A vacancy–O defect pair (V_Ge–Oᵢ) in germanium-I (at the measured lattice, charge -1, spin 1/2, about Cs symmetry, nucleus: Ge with 4 Ge at 2.45 to 2.49 Å, 7.51 Å from the atom with the most spin) was studied in HSE06 (remark: probably depends on the cell's size; sensitive to the k-mesh; the isotropic part lacks core polarization), where its isotropic hyperfine coupling A_iso of the ⁷³Ge nucleus equals -17.4 MHz and its ⁷³Ge dipolar hyperfine constant T (A∥ = a_iso + 2T) equals -1.18 MHz.